Calculated properties

At the PET-OMAD-S (machine-learned potential) level, rhombohedral MgCN2 [No. 166] shows a formation enthalpy of -0.7 eV per atom. In experiments on it, the formation enthalpy is -61 kcal/mol (298 K).
At the r2SCAN+D4 level, tetragonal AgSO4 [No. 82] shows a formation enthalpy of -1.0 eV per atom.
At the DFT-LDA level, BaSrZnMoO6 [F-43m] shows a formation enthalpy of -2.9 eV per atom.
At the WC level, cubic perovskite BaMoO3 [No. 221] shows a formation enthalpy of -2.5 eV per atom. In the lab, BaMoO3 (Pm-3m) shows a formation enthalpy of -289 kcal/mol, or -2.506 eV/atom (298 K).
According to MACE-MPA-0 (machine-learned potential), tetragonal SrPdRuGe2 [No. 119] has a formation enthalpy of -0.6 eV per atom.
At the rVV10 level, ZnPbSSe [P-6m2] shows a formation enthalpy of -0.5 eV per atom.
At the rVV10 level, MoSnPt2Se8 [P2/m] shows a formation enthalpy of -0.3 eV per atom.
At the HSE06 hybrid DFT level, rhombohedral In4AlN2As3 [No. 160] shows a formation enthalpy of -0.1 eV per atom.